First-principles data

[rev-vdW-DF2] CuAgBiF8 [Cm, no. 8]: mean separation ⟨d⟩ between silver and its 4 closest neighbors = 2.010 angstrom, mean separation ⟨d⟩ between copper and its 4 closest neighbors = 1.893 angstrom
[DFT (PBEsol)] CuAg3Bi2O8 [P-1]: mean separation ⟨d⟩ between silver and its 4 closest neighbors = 2.062 angstrom
[r2SCAN meta-GGA] CuAg3Ge2S6 [P1, no. 1]: mean separation ⟨d⟩ between silver and its 4 closest neighbors = 2.541 angstrom